Simulation summary

formula & symmetry & system & theory & remark & result \\
\hline
NpSi₃ & #123 & - & DFT-LDA & - & density of states N(E) averaged over approximately EF ± 0.4 eV 1.184 states/eV per atom; largest on-site spin moment 1.996 μ_B \\
Al₂MgSe₄ & #82 & I_Se, 1 out of 20 & r2SCAN+rVV10 & doubtful: it includes the strain energy of another functional's geometry & substitution energy E_sub 2.56 eV \\
Ru₂MoSi & #123 & (110) facet, 8.1-Å-thick slab & HSE06 hybrid DFT & doubtful: it includes the strain energy of another functional's geometry & surface formation energy 2.69 J m⁻² \\
Mo₄W₃Nb₂ & #164 & (11-20) facet, 4.5-Å-thick slab & HSE06 hybrid DFT & - & calculated band gap 0.00 eV \\